formula & space group & system & method & remark & result & experiment \\
\hline
B2PSb & P3m1 & (11-20) surface, 6.9 Å film & revPBE & - & electron affinity 4.12 eV & - \\
L12 AuCu₃ & Pm-3m & (111) face, 12.9 Å thick & PBEsol+D3 & - & work function φ 4.99 eV & - \\
AgInSn & Amm2 & (010) face, 3.5 Å thick & r²SCAN & - & computed bandgap energy 0.00 eV & - \\
ordered PdSi₀.₅Ge₀.₅ & P2₁ & - & r²SCAN & doubtful: it includes the strain energy of another functional's geometry & formation energy -0.30 eV/atom & - \\
Co & Fm-3m & (111) surface, 6.1 Å film & DFT-LDA & doubtful & magnetization M 1.66 μB/atom & - \\
ordered HfTi₂Ta₀.₅Nb₀.₅O₈ & Imm2 & - & r²SCAN & doubtful: it includes the strain energy of another functional's geometry & energy of mixing ΔE_mix (reference states: HfNbTi₂O₈ and HfTaTi₂O₈, both in space group Cmm2) -4.900 meV/atom & - \\
hcp aluminum & P6₃/mmc & (0001) face, 9.4 Å thick & WC & doubtful & mean density of states in a window of roughly ±0.2 eV centred on E_F 0.503 states/eV per atom & - \\
Ge₅C & I-4m2 & In(C), on 1 of 5 sublattice sites & r²SCAN & - & mean density of states in a window of roughly ±0.4 eV centred on E_F 0.123 states/eV per atom & - \\
InAs (indium arsenide) & - & thin (110)-oriented layer, thickness ≈ 9 Å & GGA-PBEsol & - & E_vac − E_VBM 4.92 eV & - \\
CaSi (calcium monosilicide) & - & thin (100)-oriented layer, ≈11 Å thick, Ca → Y substitution at the outermost Ca sites & GGA-PBEsol & - & work function φ 3.80 eV & - \\
B32 sodium thallide & - & - & GGA-PBE & doubtful: it includes the strain energy of another functional's geometry & formation energy -0.11 eV/atom & formation enthalpy -37.6 kJ/mol (B32) \\
MnP (manganese phosphide) & Pnma & (100) face, 10.3 Å thick & GGA-PBEsol & - & surface energy per unit area 2.90 J m⁻² & - \\
ordered ScAs₀.₂₅P₀.₇₅ & Pm-3m & - & DFT-LDA & - & compression modulus 107 GPa & - \\
ordered Mo₀.₂₅W₀.₇₅STe & - & freestanding sheet & r²SCAN & - & computed bandgap energy 1.20 eV & - \\
FeB-type titanium monoboride & - & (001) face, 4.6 Å thick & GGA-PBE & - & average nearest-neighbour interatomic distance 1.970 Å; distance between the top and bottom atomic planes of the slab 3.337 Å; separation of the closest pair of atoms 1.752 Å & - \\
ordered Hf₀.₅Zr₀.₅Se₁.₅Te₀.₅ & Pm & freestanding sheet, number of layers: 1 & r²SCAN+rVV10 & - & E_vac − E_VBM 5.12 eV & - \\